Computed values

Q: What does HSE06 give for ZnGa₃ (space group I4/mmm, #139) (remark: doubtful: it includes the strain energy of another functional's geometry)?
A: The E_form is 0.08 eV/atom.

Task: estimate the MS-PBEl result for PtRh₂Ga (space group Cmmm, #65) (remark: doubtful: it includes the strain energy of another functional's geometry).
Answer: E_form -0.39 eV/atom

Task: estimate the HSE06 result for SrIn₂I₄ (space group C2/m, #12) (biaxially strained by -1.6% in the (010) plane).
Answer: computed direct band gap 2.953 eV

Task: estimate the PBEsol result for BaCa₂SeO₆ (space group R-3, #148) (biaxially strained by +2% in the (0001) plane).
Answer: cell volume per atom 14.5 A^3/atom

Task: estimate the r²SCAN result for CsSr₂O₆I (space group R-3, #148).
Answer: static k value 9.0

Q: What does r²SCAN give for BeMgGe₂As₄ (space group I-42m, #121)?
A: The lattice parameter a is 5.625 Å, the lattice parameter c is 11.16 Å, the mass density is 4.499 g cm⁻³ and the mean distance to the closest neighbouring atom is 2.344 Å.

Task: estimate the PET-OMat-S (machine-learned potential) result for Ru2Ir (space group P-6m2).
Answer: cell volume per atom 14.0 A^3/atom

Task: estimate the r²SCAN result for Lu₂Sc₂N₂O₃ (space group Cm, #8) (remark: doubtful).
Answer: harmonic average of the effective mass of holes over crystal directions 2.789 m_e

Q: What does r²SCAN give for Ca₂LaFeO₆ (space group Fm-3m, #225) (remark: not the ground state)?
A: The max. atomic spin moment ms is 2.555 μB.

Q: What does GAM give for W₃Ti (space group Pmm2, #25) (in the W₃Mo lattice) (remark: doubtful)?
A: The mean density of states in a window of roughly ±0.2 eV centred on EF is 0.911 states/eV per atom.

Q: What does rVV10 give for Ti₂ZrS₄Se₂ (space group P3m1, #156) (biaxially strained by -1% in the (0001) plane)?
A: The min. optical phonon freq. at Γ (imag. as negative) is 25.16 1/cm.

Task: estimate the PBEsol result for AlHI (space group Immm, #71).
Answer: cell volume per atom 23.6 A^3/atom

Q: What does rMS-RPBEl give for Y3In2Al (space group P4/mmm)?
A: The cell volume per atom is 25.7 A^3/atom.

Task: estimate the PBEsol result for Cs₂TiF₄Cl₂ (space group C2/m, #12).
Answer: min. optical phonon freq. at Γ (imag. as negative) 44.70 1/cm, mean high-frequency relative permittivity 2.390 and mean long-wavelength refractive index 1.546

Task: estimate the PET-MAD-S 1.6+D3(BJ) (machine-learned potential) result for GeCl2 (space group Pnma).
Answer: maximum zone-centre phonon frequency ω_max of the modelled cell 455.8 1/cm

Q: What does HISS give for Ag₂SiSe₃ (space group C2/c, #15) (in the Ag₂SiS₃ lattice)?
A: The computed band gap Eg is 0.95 eV.